Calculated properties

Q: What does MS0 give for Ga7P5Sb2 in R3m (remark: doubtful: it includes the strain energy of another functional's geometry)?
A: The enthalpy of formation is -0.28 eV/atom.

Q: What does DFT (PBEsol) give for W$_4$Ta in R-3m, #166?
A: The enthalpy of formation is -0.08 eV/atom.

Q: What does r2SCAN+D3(BJ)-ATM give for Zn$_6$Ti$_3$Si$_2$Ge in C2/m, #12?
A: The enthalpy of formation is -0.34 eV/atom.

Task: estimate the r2SCAN meta-GGA result for Ti$_3$ZrC$_2$ in Pm, #6.
Answer: enthalpy of formation -0.75 eV/atom

Task: estimate the DFT (PBEsol) result for La2AuCuGe2 in P-6m2.
Answer: enthalpy of formation -0.77 eV/atom

Q: What does DFT (PBEsol) give for CuTbP$_2$ in I-4m2, #119?
A: The enthalpy of formation is -0.88 eV/atom.

Task: estimate the RPA@r2SCAN result for Ni$_3$Ba$_2$ in P-3m1, #164.
Answer: enthalpy of formation 0.02 eV/atom

Task: estimate the PET-OMat-S (machine-learned potential) result for CdZn$_2$Mg$_3$Cl$_6$ in C2/m, #12.
Answer: enthalpy of formation -1.34 eV/atom